Computed values

Formula; System; Theory; Remark; Result
the reaction O3* → O2* + O* on Ru(0001) precovered with 5.9 Cl per nm²; 1.02 nm² cell; rev-vdW-DF2; "this method missed its lab check on clean surfaces' barriers; an adsorbed state may be short-lived; it may split as it lands; no saddle, as the path falls straight to the products; the top lies below the separated reactants or products"; proposed-path barrier height above the adsorbed initial state -0.07 eV
the reaction Hf(NH2)Cl4* → Hf(HCl)(NH)Cl3* on Hf/N-terminated HfN(100); -; r²SCAN+rVV10//rev-vdW-DF2; "the same calculation in rev-vdW-DF2 missed its lab check; no saddle was found on the path"; proposed-path barrier height above the adsorbed initial state 1.96 eV
Ni(CO)3* → Ni(CO)2* + CO* on Ni(111); -; rev-vdW-DF2; "this method missed its lab check; no saddle was found on the path"; proposed-path barrier height above the adsorbed initial state 0.00 eV
the reaction Ru(CO)5* → Ru(CO)4* + CO* on Al-terminated RuAl(100) precovered with 22.3 Ru per nm²; 1.61 nm² cell; rev-vdW-DF2; "this method missed its lab check on clean surfaces' barriers; the program warned about an electronic state; an adsorbed state may be short-lived; it may split as it lands; the search may have missed a lower arrangement of the layer; no saddle was found on the path"; proposed-path barrier height above the adsorbed initial state 0.12 eV
Al(CH3)3* → Al(CH3)2* + CH3* on Al3Ti(110) with Al termination and a N(CH3)2 precoverage of 3.6 per nm²; 1.4 nm² surface supercell; optB88-vdW//rev-vdW-DF2; "the same calculation in rev-vdW-DF2 missed its lab check on clean surfaces' barriers; an adsorbed state may be short-lived; it may split as it lands; the layer rearranges into a higher form than its reference, and a lower one may exist; the barrier may be far too high, as the top wasn't joined to the reactant; no saddle, as the path falls straight to the products; further bonds break past the saddle"; proposed-path barrier height above the adsorbed initial state 1.05 eV
cleavage of one H atom from adsorbed SiH2Cl to form SiHCl* and H* on the Sc/Si termination of ScSi(010) (axes chosen so that c < a < b); -; optB88-vdW//rev-vdW-DF2; "the same calculation in rev-vdW-DF2 missed its lab check; the barrier may be far too high, as the top wasn't joined to the reactant; no saddle, as the path falls straight to the products"; proposed-path barrier height above the adsorbed initial state 0.56 eV
reaction Ni(CH2CHCH2)(Cp)* → Ni(CH2CHCH2)* + (Cp)* on Ni/Si-terminated NiSi(111) precovered with 1.7 CH2CHCH2 per nm²; 1.16 nm² surface supercell; optB88-vdW//rev-vdW-DF2; "the same calculation in rev-vdW-DF2 missed its lab check on clean surfaces' barriers; no saddle, and the path may rise further"; "proposed-path barrier height above the adsorbed initial state 0.29 eV; E_a,app along the proposed path (gas-phase reactant as reference) -1.72 eV"
TiBr4* dissociation to TiBr3* and Br* on N(CH3)2-precovered (3.7 nm⁻²), Si-terminated C54-TiSi2(111); 1.36 nm² surface supercell; r²SCAN+rVV10//rev-vdW-DF2; "the same calculation in rev-vdW-DF2 missed its lab check on clean surfaces' barriers; an adsorbed state may be short-lived; the surface itself rearranges; the layer rearranges into a higher form than its reference, and a lower one may exist; the barrier may be far too high, as the top wasn't joined to the reactant; no saddle, as the path falls straight to the products"; proposed-path barrier height above the adsorbed initial state 1.37 eV
the reaction Co(Me-amd)2* → Co(Me-amd)* + Me-amd* on Si-terminated CoSi2(111) precovered with 5.4 CH3 per nm²; 1.49 nm² cell, Me-amd: N,N'-dimethylacetamidinate; RPBE//rev-vdW-DF2; "the surface itself rearranges; an adsorbed state may be short-lived; the barrier may be far too high, as the path may not begin at the reactant's lowest pose; the barrier may be far too high, as the top wasn't joined to the reactant; no saddle, as the path falls straight to the products; the reactant is unbound in this method, so this means little"; proposed-path barrier height above the adsorbed initial state 0.14 eV
Si2H6(ads) → SiH3SiH2(ads) + H(ads) on Si-terminated TaSi2(10-12), CH3O-precovered at 7.9 nm⁻²; 1.53 nm² surface supercell; rev-vdW-DF2; "this method missed its lab check on clean surfaces' barriers; the surface itself rearranges; the layer rearranges into a lower form than its reference; an adsorbed state may be short-lived; it may split as it lands; the layer has a lower arrangement that the search missed; counts from the reactant's rearranged layer; the top may be too high, as its layer is in a higher form than the reactant's; the search may have missed a lower arrangement of the layer; may include a further rebuilding of the surface; the barrier may be far too high, as the top wasn't joined to the reactant; no saddle, as the path falls straight to the products"; proposed-path barrier height above the adsorbed initial state 0.68 eV